orthorhombic Ra3Au (space group Immm) by DFT (PBEsol) -> logarithmic average phonon frequency ω_log 4.2 meV, λ⟨ω²⟩ 7 meV²